Simulation summary

MS-B86bl predicts that NiAs-type ScTe (space group P63/mmc) has a V/N of 25.9 A^3/atom. DFT (PBEsol) predicts that lanthanum manganese nitride (La3MnN) (space group P4/mmm) has a cell parameter a of 3.755 angstrom, a unit cell dimension c of 8.038 angstrom, a calculated density of 7.114 g/cm³, an average distance from each atom to its closest neighbor of 2.600 angstrom and a mean bond length at the Mn site for 8-fold coordination of 3.103 angstrom.